{"compound": "Ac3Cu4Si4(001) surface", "space_group": "#71", "method": "DFT-PBEsol", "work function [eV]": 2.41}
{"compound": "B2Ru2Y(101) surface", "space_group": "#70", "method": "DFT-r2SCAN", "work function [eV]": 3.81}